Relaxed structures from a DFT study of C on O's site next to C on O's site in ZrO2 (P21/c); at a 3-fold site of O

They can include metastable forms, forms that only their symmetry keeps from distorting, and reference structures, such as a clean host or a free molecule. Many lattices were held, and may come from another functional. Learned potentials proposed many of the starting structures, and made any amorphous part.

A supercell with the defect (2 C, 46 O and 24 Zr atoms, charge +1, net moment 1 μB), relaxed in r2SCAN:
72
Lattice="-6.0151 5.2249 5.2704 -6.0151 -5.2249 5.2704 3.43 0 10.5114" pbc="T T T"
Zr -1.474 -0.158 3.694
C -3.733 0.227 4.136
Zr -4.707 2.387 4.222
C -3.414 -0.98 4.475
O -1.049 1.301 5.151
O -0.654 -1.284 5.334
O -5.895 -1.293 5.402
O -5.754 3.952 5.36
O -3.896 -3.432 6.014
O -3.999 1.87 6.206
Zr -2.163 -2.39 6.398
Zr -2.189 2.829 6.367
Zr -5.095 0.198 6.746
Zr 0.056 0.224 6.801
O -3.386 -0.913 7.115
O -6.652 -3.848 7.764
O -6.681 1.323 7.786
O -1.543 1.336 7.768
O -6.215 -1.325 8.018
O -1.038 -1.345 7.996
O -6.097 3.845 7.969
O -4.377 -4.359 8.699
O -4.361 0.822 8.711
O 0.775 0.859 8.718
O -9.501 0.953 8.733
Zr -7.787 -0.202 9.005
Zr -2.614 -0.216 8.991
Zr 2.512 -0.249 8.979
Zr -5.515 -2.773 9.424
Zr -5.496 2.341 9.407
O -8.926 -1.842 9.657
O -3.783 -1.749 9.717
O -3.786 3.466 9.692
O -1.971 1.246 10.414
O -7.14 1.309 10.405
O -1.461 -1.272 10.629
O -6.637 -1.237 10.638
O -4.776 1.728 11.337
O -4.789 -3.482 11.352
O 0.31 1.726 11.435
Zr -3.077 -2.414 11.625
Zr -3.03 2.813 11.633
Zr -0.82 0.116 12.029
Zr -11.066 0.234 12.019
Zr -5.973 0.22 12.057
O -4.263 -0.87 12.338
O -9.326 -0.786 12.284
O -4.256 4.325 12.334
O 0.982 -0.826 12.354
O -2.432 -3.925 13.037
O -7.551 1.368 13.047
O -2.279 1.312 13.054
O -1.992 -1.418 13.213
O -7.075 -1.353 13.286
O -1.925 3.859 13.27
O -5.216 0.873 13.975
Zr -8.646 -0.217 14.268
Zr -3.5 -0.23 14.261
Zr -1.37 -2.864 14.68
Zr -6.427 -2.835 14.701
Zr -6.395 2.385 14.695
O -4.719 -1.756 14.98
O -4.673 3.473 14.983
O -2.849 -3.975 15.674
O -7.982 1.263 15.674
O -2.893 1.282 15.682
O -7.501 -1.271 15.918
O -5.675 1.766 16.625
Zr -3.981 -2.373 16.913
Zr -3.906 2.811 16.89
Zr -6.853 0.228 17.323
O -5.129 -0.843 17.619

A supercell with the defect (2 C, 46 O and 24 Zr atoms, charge +1, net moment 1 μB), relaxed in HSE06:
72
Lattice="-6.0151 5.2249 5.2704 -6.0151 -5.2249 5.2704 3.43 0 10.5114" pbc="T T T"
Zr -1.478 -0.157 3.695
C -3.734 0.233 4.132
Zr -4.711 2.391 4.229
C -3.421 -0.971 4.472
O -1.037 1.304 5.142
O -0.672 -1.284 5.341
O -5.901 -1.291 5.406
O -5.767 3.951 5.368
O -3.884 -3.447 5.994
O -3.988 1.857 6.188
Zr -2.163 -2.393 6.402
Zr -2.194 2.835 6.365
Zr -5.088 0.203 6.745
Zr 0.058 0.229 6.804
O -3.394 -0.931 7.126
O -6.646 -3.853 7.758
O -6.67 1.322 7.78
O -1.531 1.337 7.76
O -6.226 -1.327 8.024
O -1.05 -1.345 8.004
O -6.108 3.847 7.977
O -4.362 -4.334 8.676
O -4.347 0.841 8.688
O 0.786 0.88 8.697
O -9.491 0.966 8.712
Zr -7.787 -0.205 9.002
Zr -2.617 -0.217 8.986
Zr 2.506 -0.249 8.977
Zr -5.509 -2.774 9.425
Zr -5.493 2.338 9.408
O -8.942 -1.817 9.68
O -3.797 -1.725 9.738
O -3.801 3.486 9.715
O -1.96 1.248 10.404
O -7.126 1.308 10.4
O -1.472 -1.273 10.637
O -6.648 -1.238 10.645
O -4.774 -3.503 11.329
O -4.764 1.706 11.315
O 0.323 1.707 11.417
Zr -3.08 -2.412 11.624
Zr -3.036 2.814 11.633
Zr -0.818 0.115 12.026
Zr -11.063 0.238 12.022
Zr -5.969 0.22 12.058
O -9.342 -0.805 12.309
O -4.276 -0.891 12.361
O 0.971 -0.843 12.369
O -4.271 4.306 12.356
O -2.419 -3.926 13.031
O -2.264 1.313 13.046
O -7.537 1.366 13.039
O -2.004 -1.418 13.218
O -7.087 -1.351 13.295
O -1.941 3.861 13.278
O -5.201 0.892 13.954
Zr -8.65 -0.22 14.27
Zr -3.502 -0.233 14.26
Zr -1.364 -2.868 14.677
Zr -6.423 -2.835 14.705
Zr -6.387 2.381 14.698
O -4.73 -1.737 15.001
O -4.686 3.493 15.004
O -2.833 -3.974 15.666
O -7.97 1.263 15.668
O -2.883 1.286 15.677
O -7.514 -1.274 15.927
O -5.662 1.745 16.605
Zr -3.981 -2.371 16.911
Zr -3.909 2.815 16.892
Zr -6.847 0.228 17.327
O -5.139 -0.863 17.639

A supercell with the defect (2 C, 46 O and 24 Zr atoms, charge +1, net moment 1 μB), relaxed in PBEsol:
72
Lattice="-6.0151 5.2249 5.2704 -6.0151 -5.2249 5.2704 3.43 0 10.5114" pbc="T T T"
Zr -1.474 -0.161 3.692
C -3.75 0.216 4.15
Zr -4.709 2.378 4.227
C -3.411 -0.988 4.506
O -1.05 1.3 5.148
O -0.656 -1.281 5.333
O -5.892 -1.296 5.4
O -5.756 3.949 5.364
O -3.886 -3.448 6.003
O -3.985 1.858 6.191
Zr -2.162 -2.38 6.391
Zr -2.183 2.838 6.366
Zr -5.097 0.205 6.741
Zr 0.056 0.229 6.802
O -3.394 -0.923 7.121
O -6.653 -3.854 7.765
O -6.676 1.321 7.783
O -1.537 1.337 7.766
O -6.221 -1.329 8.017
O -1.041 -1.345 7.996
O -6.103 3.844 7.974
O -4.369 -4.349 8.689
O -4.349 0.832 8.695
O 0.786 0.869 8.704
O -9.494 0.959 8.721
Zr 2.514 -0.258 8.979
Zr -7.786 -0.209 9.003
Zr -2.61 -0.223 8.989
Zr -5.517 -2.781 9.424
Zr -5.497 2.331 9.409
O -8.933 -1.829 9.67
O -3.793 -1.738 9.724
O -3.795 3.477 9.704
O -1.968 1.247 10.411
O -7.133 1.307 10.404
O -1.467 -1.27 10.629
O -6.637 -1.237 10.639
O -4.782 -3.491 11.34
O -4.764 1.717 11.326
O 0.32 1.713 11.416
Zr -3.076 -2.405 11.624
Zr -3.025 2.822 11.632
Zr -0.826 0.123 12.029
Zr -11.066 0.241 12.022
Zr -5.973 0.229 12.057
O -4.268 -0.879 12.349
O -9.338 -0.801 12.3
O -4.265 4.313 12.346
O 0.97 -0.832 12.376
O -2.431 -3.924 13.035
O -7.546 1.368 13.043
O -2.271 1.315 13.052
O -1.988 -1.417 13.215
O -7.076 -1.352 13.286
O -1.929 3.859 13.272
O -5.204 0.885 13.965
Zr -8.644 -0.224 14.268
Zr -3.492 -0.236 14.262
Zr -1.369 -2.875 14.682
Zr -6.427 -2.843 14.699
Zr -6.395 2.378 14.694
O -4.724 -1.745 14.988
O -4.685 3.488 14.999
O -2.846 -3.978 15.674
O -7.979 1.264 15.671
O -2.899 1.286 15.684
O -7.503 -1.27 15.918
O -5.669 1.76 16.618
Zr -3.983 -2.366 16.911
Zr -3.905 2.82 16.894
Zr -6.857 0.237 17.322
O -5.14 -0.852 17.627

A supercell with the defect (2 C, 46 O and 24 Zr atoms, charge +1, net moment 1 μB), relaxed in RPBE:
72
Lattice="-6.0151 5.2249 5.2704 -6.0151 -5.2249 5.2704 3.43 0 10.5114" pbc="T T T"
Zr -1.476 -0.159 3.691
C -3.735 0.224 4.138
Zr -4.7 2.378 4.218
C -3.408 -0.992 4.479
O -1.063 1.297 5.155
O -0.644 -1.282 5.327
O -5.886 -1.292 5.4
O -5.741 3.953 5.355
O -3.91 -3.417 6.037
O -4.003 1.877 6.219
Zr -2.165 -2.382 6.392
Zr -2.185 2.828 6.365
Zr -5.1 0.201 6.747
Zr 0.054 0.225 6.801
O -3.377 -0.893 7.1
O -6.663 -3.845 7.767
O -6.692 1.326 7.79
O -1.556 1.338 7.773
O -6.205 -1.328 8.013
O -1.026 -1.348 7.989
O -6.092 3.839 7.965
O -4.396 -4.389 8.726
O -4.376 0.798 8.738
O 0.76 0.834 8.742
O -9.506 0.942 8.756
Zr 2.516 -0.251 8.979
Zr -7.785 -0.206 9.006
Zr -2.61 -0.219 8.994
Zr -5.518 -2.776 9.423
Zr -5.498 2.339 9.409
O -8.909 -1.868 9.629
O -3.766 -1.779 9.689
O -3.769 3.441 9.668
O -1.983 1.244 10.423
O -7.154 1.309 10.407
O -1.45 -1.267 10.623
O -6.626 -1.234 10.632
O -4.81 -3.451 11.381
O -4.793 1.757 11.364
O 0.297 1.745 11.459
Zr -3.075 -2.41 11.625
Zr -3.025 2.815 11.634
Zr -0.821 0.121 12.036
Zr -11.069 0.233 12.019
Zr -5.978 0.225 12.057
O -9.314 -0.771 12.259
O -4.243 -0.839 12.309
O 0.988 -0.813 12.343
O -4.239 4.35 12.307
O -2.444 -3.921 13.041
O -2.29 1.314 13.061
O -7.565 1.371 13.051
O -1.978 -1.419 13.211
O -7.062 -1.357 13.278
O -1.91 3.857 13.265
O -5.234 0.847 14.001
Zr -8.643 -0.222 14.267
Zr -3.497 -0.231 14.26
Zr -1.371 -2.866 14.685
Zr -6.43 -2.839 14.7
Zr -6.4 2.381 14.694
O -4.703 -1.781 14.954
O -4.66 3.45 14.959
O -2.862 -3.978 15.68
O -7.995 1.259 15.68
O -2.904 1.278 15.686
O -7.488 -1.267 15.911
O -5.69 1.79 16.648
Zr -3.982 -2.371 16.913
Zr -3.904 2.813 16.889
Zr -6.857 0.233 17.324
O -5.116 -0.82 17.596
